First-principles data

r2SCAN+rVV10 shifted to the HSE06 gap predicts that triclinic C8H4O8Pb2 (No. 2) has an index of refraction at 40° to the a-axis for a wavelength of 589 nm of 1.87, a 589 nm refractive index for polarization 42° off the c-axis of 1.90 and a RI at 589 nm (vibration direction 24° from b) of 1.97.
r²SCAN predicts that rhombohedral Sc8CTe3S3 (No. 166) has a highest-frequency S NQR line of 1.29 MHz.
r²SCAN gives triclinic Lu3TaO7 (No. 2) an effective mass of holes at 19° to the b-axis of 1.2 m_e, a valence-band hole effective mass at an angle of 5° to c of 4.4 m_e and a hole effective mass at 15° from the normal to the bc plane of 9.3 m_e.
r2SCAN+rVV10 predicts that monoclinic YInS3 (No. 11) has an energy spacing of the two uppermost valence bands of 0.05 eV.
r²SCAN gives Ca6Si2Bi (Immm) a DOS at the Fermi level (SOC included) of 0.37 per eV per atom.
r²SCAN gives trigonal NaInF4 (No. 144) a bulk/shear modulus ratio of 1.94, a longitudinal speed of sound of 4.60 km s⁻¹, a transverse elastic wave velocity v_t of 2.54 km s⁻¹, a v_m of 2.83 km s⁻¹, a Debye temperature of 358 K and a minimum lattice thermal conductivity κ_min of 0.97 W/m·K.
r²SCAN predicts that Y2Al (Cmcm) has an ω_p of 3.35 eV, a v_F,rms of 3.79 ×10⁵ m/s, an electrical resistivity times electron MFP of 17.3 ×10⁻¹⁶ Ω m², a lowest Drude plasma frequency of 2.51 eV, a highest plasma frequency ω_p in any direction of 3.86 eV and an electrical resistivity times electron mean free path (ρ·λ) for transport along the best axis of 13.5 ×10⁻¹⁶ Ω m².
r²SCAN gives tetragonal ZrRhAu2 (No. 119) an ω_p of 4.38 eV, a v_F,rms of 6.19 ×10⁵ m/s, an electrical resistivity times electron MFP of 16.5 ×10⁻¹⁶ Ω m², a lowest Drude plasma frequency of 4.10 eV, a highest plasma frequency ω_p in any direction of 4.88 eV and an electrical resistivity times electron mean free path (ρ·λ) for transport along the best axis of 13.1 ×10⁻¹⁶ Ω m².
r²SCAN gives orthorhombic Zn2GeAs4 (No. 62) an absolute value of the nuclear quadrupole coupling constant of germanium of 7.73 MHz and a highest-frequency Ge NQR line of 1.26 MHz.
r²SCAN predicts that orthorhombic Mn3Al (No. 47) has a Mn 3d PDOS per atom integrated over occupied states of 5.7, a band center ε_3d − E_F of occupied Mn states of -2.80 eV, an Al 3p PDOS per atom integrated over occupied states of 2.7 and a band center ε_3p − E_F of occupied Al states of -3.52 eV.
r²SCAN gives CsRuTeO6 (Imma) an average Bader volume of Cs of 33.5 Å3, an average Bader volume of Ru of 9.7 Å3, an average Bader volume of Te of 8.5 Å3 and an average Bader volume of O of 13.3 Å3.
r²SCAN predicts that trigonal Ir2In3 (No. 164) has a bare Drude plasma energy of 5.38 eV, a minimum unscreened ħω_p over polarizations of 4.19 eV, a lowest plasmon energy ħω_pl of 12.59 eV, a LSPR quality factor −ε′/ε″ (λ = 633 nm) of 0.17, an opaque-surface solar absorptance α_sol of 42 % and a T_vis of a 10 nm film of 38 %.